1. Sr2ZnO2I2, two-dimensional crystal: HSE06 hybrid DFT valence band maximum below the vacuum level 6.21 eV
2. Sr2YSbO6 (space group R-3), (11-20) surface, 8.8 Å film: r2SCAN+D3(BJ)-ATM calculated direct gap E_g,dir 2.883 eV
3. monoclinic Ti5V3C4 (space group Cm), point defect Vac_C^{0} (site 1 of 4), 36-atom cell, from the pure elements: MACE-MPA-0 (machine-learned potential) E_form 2.40 eV
4. tetragonal Ti4CuAl (space group P4/mmm): r2SCAN meta-GGA density of states within about 0.4 eV of the Fermi energy 0.822 states/eV per atom
5. tetragonal Mg3Rh2Cu (space group P4/mmm): PET-OMAD-S (machine-learned potential) elastic stiffness constant C44 66.27 GPa, isotropic Poisson ratio (VRH) 0.276, longitudinal acoustic velocity (polycrystalline average) 5.186 km/s, polycrystalline transverse sound velocity 2.884 km/s, elastic Debye temperature θ_D 390.0 K
6. tetragonal TiCo5Al4 (space group P4/mmm), (101) surface, 8.4 Å film: DFT (PBEsol) calculated E_gap 0.00 eV
7. antiperovskite Sr3SnO (space group Pm-3m): DFT (PBEsol) compression modulus 49 GPa
8. trigonal PbCd2STe2 (space group P3m1), point defect V_Cd^{0} (next to 4 Te), 24-atom cell, from the pure elements: r2SCAN+rVV10 (remark: doubtful: it relaxed to a cell whose proportions differ from the given one's by over 8%) E_form 2.53 eV